Q: What does r2SCAN+rVV10 give for Tm2Te3 (thulium sesquitelluride) (Fddd) (remark: 4f levels left out)?
A: The computed energy band gap is 0.80 eV.

Q: What does HSE06 give for Ga9Al3O17 (R3m)?
A: The computed energy band gap is 3.76 eV.

Task: estimate the r2SCAN result for Fe4CoAlSi4 (R3m).
Answer: computed energy band gap 0.00 eV

Q: What does r2SCANh give for SiSe (silicon monoselenide) (C2/m)?
A: The computed energy band gap is 0.44 eV.

Q: What does GW (G₀W₀@r2SCAN) give for Na2PtH4 (I4/mmm)?
A: The computed energy band gap is 4.46 eV.

Task: estimate the HSE06 result for Cs4Al2O5 (Pnma).
Answer: computed energy band gap 4.01 eV

Q: What does HSE06 give for Ba2Hf2(O2)F10 (C2/m)?
A: The computed energy band gap is 6.03 eV.

Task: estimate the TASK result for GeS2 (germanium disulphide) (P-4m2).
Answer: computed energy band gap 2.11 eV
In experiments on GeS2 (amorphous, glass), the optical gap is 3.2 eV (approximate).

Q: What does DD-RSH-CAM give for K6MgCl8 (I4/mmm)?
A: The computed energy band gap is 8.47 eV.

Q: What does HSE06 give for Cd2Sn3O8 (C2/m)?
A: The computed energy band gap is 2.91 eV.

Task: estimate the HSE06 result for (BF3)(SeOF2)(CF4)2 (P1).
Answer: computed energy band gap 6.66 eV

Task: estimate the GW (G₀W₀@r2SCAN) result for BN (Pm-3n).
Answer: computed energy band gap 4.27 eV
Experimentally, BN (hexagonal, P63/mmc) has a band gap of 6.0 eV (direct).

Q: What does optB86b-vdW give for GeSe (germanium(II) selenide) (Pmc21) (ISPIN = 1)?
A: The computed energy band gap is 0.22 eV.
Experiment gives GeSe (orthorhombic) a band gap of 1.2 eV (approximate value).

Task: estimate the r2SCAN result for Ca4CdSi7 (P-6m2).
Answer: computed energy band gap 0.00 eV

Task: estimate the HSE06 result for HfZrTa2O9 (Pm).
Answer: computed energy band gap 4.31 eV

Task: estimate the DD-RSH-CAM result for SiC (P42/mnm).
Answer: computed energy band gap 3.25 eV
In the lab, SiC (6H, P63mc) shows a band gap of 3.05 eV (298 K).